Computed values

With r²SCAN+rVV10, we obtain for LaCrS3 [Pnma] a calculated direct gap Eg^dir of 0.65 eV.
With r2SCAN, we obtain for BC6 [R-3m, No. 166] an incompressibility of 391 GPa.
Calculations on AgLiF3 [P-1, No. 2] with r2SCAN yield a magnetic moment of 0.0 Bohr magnetons per atom.
With HSE06, we obtain for normal spinel magnesium orthotitanate a calculated direct gap Eg^dir of 6.40 eV and a density of 3.64 g/cm3. In the lab, Mg2TiO4 (Fd-3m) shows a density of 3.53 g/cm³ (spinel, X-ray density).
Calculations on AlTi2ScC4 [Immm, No. 71] with r2SCAN yield a cell volume per atom of 10 Å³/atom.
Calculations on the (001) face of Bi2OCl2F2 [P-1, No. 2] with r²SCAN+rVV10 yield a surface formation energy of 0.2 J/m2.
Calculations on VO(PO4) (vanadyl phosphate) [C2, No. 5] with r²SCAN+rVV10 yield a calculated direct gap Eg^dir of 2.20 eV.
Calculations on PdBaNaS7 [C2/m, No. 12] (without spin polarization) with r²SCAN+rVV10 yield a cell volume per atom of 23 Å³/atom.